DFT results

[r2SCAN on HSE06 geometries] HfO2 (Pca21), Sc–Ta complex (Sc_{Hf}–Ta_{Hf}), charge -1, spin 1/2, about C1 symmetry, nucleus: O with 1 Ta at 2.04 Å and 2 Hf at 2.11 to 2.14 Å, 2.04 Å from the atom with the most spin (remark: the electron may be partly the host's own; in a test radical the isotropic part was over 25% off the all-electron value): Fermi contact hyperfine coupling a_iso of ¹⁷O = -0.88 MHz, electron–nuclear dipolar coupling constant T for ¹⁷O (A∥ = A_iso + 2T) = -3.99 MHz
[PBEsol on HSE06 geometries] alpha-Al2O3, Hf–H complex (Hf_{Al}–H_{i}), charge -1, spin 1/2, about C1 symmetry, nucleus: O with 3 Al at 1.83 to 1.88 Å and 1 Hf at 2.07 Å, 2.07 Å from the atom with the most spin: Fermi contact hyperfine coupling a_iso of ¹⁷O = -6.42 MHz, electron–nuclear dipolar coupling constant T for ¹⁷O (A∥ = A_iso + 2T) = -4.88 MHz, ¹⁷O quadrupole coupling constant = 2.26 MHz, atomic spin population (Voronoi partitioning) = 0.052 electrons
[DD-PBE0 on HSE06 geometries] ordered Hf0.5Zr0.5O2 (Pc), Al–Sc complex (Al_{Zr}–Sc_{Hf}), polar orthorhombic phase, Hf and Zr in alternate (001) planes, charge -1, spin 1/2, about C1 symmetry, nucleus: O with 2 Zr at 2.01 to 2.26 Å and 1 Hf at 2.13 Å, 2.63 Å from the atom with the most spin (remark: this charge is never the stable one): Fermi contact hyperfine coupling a_iso of ¹⁷O = -11.4 MHz, electron–nuclear dipolar coupling constant T for ¹⁷O (A∥ = A_iso + 2T) = -11.1 MHz, ¹⁷O quadrupole coupling constant = 1.69 MHz, atomic spin population (Voronoi partitioning) = 0.063 electrons
[r2SCAN on HSE06 geometries] C-type Y2O3, Ni atom occupying an Y lattice site (Ni_{Y}), charge -2, spin 1/2, on the Y site with 6 O at a mean 2.28 Å, about C1 symmetry, nucleus: O with 4 Y at 2.25 to 2.31 Å, 3.64 Å from the atom with the most spin (remark: in a test radical the isotropic part was over 25% off the all-electron value): Fermi contact hyperfine coupling a_iso of ¹⁷O = 4.21 MHz, electron–nuclear dipolar coupling constant T for ¹⁷O (A∥ = A_iso + 2T) = 0.73 MHz
[PBEsol on HSE06 geometries] α-quartz GeO2 (P3121), Hf–Si complex (Hf_{Ge}–Si_{Ge}), charge +1, spin 1/2, about C1 symmetry, nucleus: O with 1 Si at 1.61 Å and 1 Ge at 1.76 Å, 2.57 Å from the atom with the most spin (remark: HSE06, which gave the structure, may spread the hole too far): Fermi contact hyperfine coupling a_iso of ¹⁷O = -1.09 MHz, electron–nuclear dipolar coupling constant T for ¹⁷O (A∥ = A_iso + 2T) = -8.40 MHz, ¹⁷O quadrupole coupling constant = -5.48 MHz, atomic spin population (Voronoi partitioning) = 0.053 electrons
[PBEsol on HSE06 geometries] rutile (TiO2), Ru atom occupying a Ti lattice site (Ru_{Ti}), charge +3, spin 1/2, about Cs symmetry, nucleus: O with 3 Ti at 1.88 to 1.99 Å, 5.45 Å from the atom with the most spin, mean of 4 alike: Fermi contact hyperfine coupling a_iso of ¹⁷O = -2.27 MHz, electron–nuclear dipolar coupling constant T for ¹⁷O (A∥ = A_iso + 2T) = -0.21 MHz, ¹⁷O quadrupole coupling constant = 1.07 MHz, atomic spin population (Voronoi partitioning) = 0.001 electrons
[DD-PBE0 on HSE06 geometries] monoclinic ZrO2 (P21/c), Al–Ga complex (Al_{Zr}–Ga_{Zr}), charge -1, spin 1/2, about C1 symmetry, nucleus: O with 1 Al at 1.94 Å and 1 Zr at 2.23 Å, with the most spin (remark: this charge is never the stable one): Fermi contact hyperfine coupling a_iso of ¹⁷O = -43.0 MHz, electron–nuclear dipolar coupling constant T for ¹⁷O (A∥ = A_iso + 2T) = -120 MHz, ¹⁷O quadrupole coupling constant = -13.5 MHz, atomic spin population (Voronoi partitioning) = 0.793 electrons
[DD-PBE0 on HSE06 geometries] HfSiO4 (I41/amd), Si vacancy (V_{Si}), charge +2, spin 2, about Cs symmetry, nucleus: O with 2 Hf at 2.08 to 2.13 Å and 1 O at 2.20 Å, with the most spin (remark: a lower, rearranged state exists; the state is in doubt): Fermi contact hyperfine coupling a_iso of ¹⁷O = -13.8 MHz, electron–nuclear dipolar coupling constant T for ¹⁷O (A∥ = A_iso + 2T) = -32.4 MHz, ¹⁷O quadrupole coupling constant = -15.1 MHz, atomic spin population (Voronoi partitioning) = 0.873 electrons